DFT results

According to RPBE//rev-vdW-DF2, the reaction cyclo[CCHCHCHCH]* → cyclo[CCCHCHCH]* + H* on Al-terminated D023-ZrAl3(110) has an activation energy (Ea) relative to the adsorbed reactant state of 1.26 eV.
At the optB88-vdW//rev-vdW-DF2 level, Si2Cl6* → 2 SiCl3* over Br-covered, Si-terminated NbSi2(10-12) at an Br density of 5.2 nm⁻² (surface cell area 1.53 nm²) (remark: the same calculation in rev-vdW-DF2 missed its lab check on clean surfaces' barriers; the surface itself rearranges; the barrier may be too low, as DFT didn't follow the whole path) shows an activation energy (Ea) relative to the adsorbed reactant state of 1.55 eV.
According to r2SCAN+rVV10//rev-vdW-DF2, the bond-breaking step HCHO* → CH2* + oxygen adatom on molybdenum (110) with a preadsorbed (CH3)3CN density of 2.9 nm⁻² (surface cell area 1.75 nm²) (remark: the same calculation in rev-vdW-DF2 missed its lab check on clean surfaces' barriers) has an activation energy (Ea) relative to the adsorbed reactant state of 0.47 eV and a reverse activation energy relative to the separately adsorbed products of 2.34 eV.
At the r2SCAN+rVV10//rev-vdW-DF2 level, fluorine transfer from adsorbed SiFI3 to the Si-terminated (10-11) surface of hexagonal MoSi2 to form adsorbed SiI3 (remark: the same calculation in rev-vdW-DF2 missed its lab check) shows an activation energy (Ea) relative to the adsorbed reactant state of 1.11 eV and an Ea,app (from the gas-phase reactant) of 0.42 eV.
At the r2SCAN+rVV10//rev-vdW-DF2 level, N2H4* → NH2NH* + H* on Ir(211) precovered with 12.8 F/nm² (surface cell area 1.09 nm²) (remark: the same calculation in rev-vdW-DF2 missed its lab check on clean surfaces' barriers; the layer rearranges into a higher form than its reference, and a lower one may exist) shows an activation energy (Ea) relative to the adsorbed reactant state of 1.88 eV.
According to rev-vdW-DF2, the reaction Al(N(CH3)2)2(iPr-amd)* → Al(N(CH3)2)(iPr-amd)* + N(CH3)2* on Al/Cu-terminated θ-CuAl2(101) (iPr-amd: N,N'-diisopropylacetamidinate) (remark: this method missed its lab check) has an activation energy (Ea) relative to the adsorbed reactant state of 0.21 eV and an Ea,app (from the gas-phase reactant) of -1.77 eV.
According to RPBE//rev-vdW-DF2, the reaction Ru(CH3)Cp(CO)2* → Ru(cyclo[CCHCHCHCH])(CH3)(CO)2* + H* on Ru(0001) precovered with 7.5 NH per nm² (1.59 nm² cell) (remark: the layer has a lower arrangement that the search missed; the reactant is unbound in this method, so this means little) has an activation energy (Ea) relative to the adsorbed reactant state of 0.62 eV.
At the optB88-vdW//rev-vdW-DF2 level, the reaction Zr(CH3O)(MeCp)2(CH3)* → Zr(CH3O)(MeCp)2* + CH3* on Si-terminated ZrSi2(021) (axes c < a < b) (remark: the same calculation in rev-vdW-DF2 missed its lab check; only an estimate, as no saddle converged) shows an activation energy (Ea) relative to the adsorbed reactant state of 0.25 eV and an Ea,app (from the gas-phase reactant) of -1.25 eV.
At the RPBE//rev-vdW-DF2 level, the reaction NiCp(NO)* → Ni(cyclo[CCHCHCHCH])(NO)* + H* on Al/Ni-terminated NiAl(110) precovered with 4.3 C2H5 per nm² (0.94 nm² cell) (remark: the layer rearranges into a higher form than its reference, and a lower one may exist; the barrier may be too high, as the path starts above the reactants' lowest state; the reactant is unbound in this method, so this means little) shows an activation energy (Ea) relative to the adsorbed reactant state of 2.10 eV.
At the r2SCAN+rVV10//rev-vdW-DF2 level, the reaction Al(CH3CH(CH2)CH3)I2* → AlI2* + CH3CH(CH2)CH3* on Al/Cu-terminated η2-CuAl(001) (axes b < c < a) (remark: the same calculation in rev-vdW-DF2 missed its lab check) shows an activation energy (Ea) relative to the adsorbed reactant state of 0.63 eV and an Ea,app (from the gas-phase reactant) of -1.94 eV.
At the rev-vdW-DF2 level, the reaction TiCpCl3* → Ti(cyclo[CCHCHCHCH])Cl3* + H* on Si-terminated C54-TiSi2(111) precovered with 3.7 N(CH3)2 per nm² (1.36 nm² cell) (remark: this method missed its lab check on clean surfaces' barriers; the layer rearranges into a higher form than its reference, and a lower one may exist) shows an activation energy (Ea) relative to the adsorbed reactant state of 2.04 eV, an Ea,app (from the gas-phase reactant) of 1.40 eV and a ΔEa,app (covered − clean), with gas-phase reference states of 1.04 eV.
At the r2SCAN+rVV10//rev-vdW-DF2 level, the decomposition of Al(CH3)* to Al* + CH3* over Pt(111) (remark: the same calculation in rev-vdW-DF2 missed its lab check; a much lower path may exist) shows an activation energy (Ea) relative to the adsorbed reactant state of 1.14 eV.
According to rev-vdW-DF2, the reaction Rh(EtCp)(cod)* → Rh(cyclo[CH2CH2CHCHCH2CHCHCH])(EtCp)* + H* on Rh(211) precovered with 11.2 H per nm² (1.78 nm² cell, cod: 1,5-cyclooctadiene) (remark: this method missed its lab check on clean surfaces' barriers; an adsorbate's ring lies on the surface, and has nearly left its metal; the barrier may be too high, as the path starts above the reactants' lowest state) has an activation energy (Ea) relative to the adsorbed reactant state of 0.97 eV.
At the RPBE//rev-vdW-DF2 level, the reaction Ti(N(CH3)2)2Cl2* → Ti(CH3NCH2)(N(CH3)2)Cl2* + H* on Al-terminated Al3Ti(110) precovered with 2.9 N(CH3)2 per nm² (surface cell area 1.4 nm²) (remark: the layer rearranges into a higher form than its reference, and a lower one may exist; the program warned about an electronic state; the reactant is unbound in this method, so this means little) shows an activation energy (Ea) relative to the adsorbed reactant state of 1.41 eV.
According to rev-vdW-DF2, the reaction Ni(tmeda)Cl2* → Ni(tmeda)Cl* + Cl* on Ni/Si-terminated NiSi(111) precovered with 2.6 N(CH3)2 per nm² (1.54 nm² cell, tmeda: tetramethylethylenediamine) (remark: this method missed its lab check on clean surfaces' barriers; an adsorbed state may be short-lived; the barrier may be too high, as the path starts above the reactants' lowest state) has an activation energy (Ea) relative to the adsorbed reactant state of 0.57 eV.
According to rev-vdW-DF2, Hf(CH3)_ads → Hf_ads + CH3_ads on Hf/N-terminated HfN(100) (remark: this method missed its lab check) has an activation energy (Ea) relative to the adsorbed reactant state of 1.11 eV.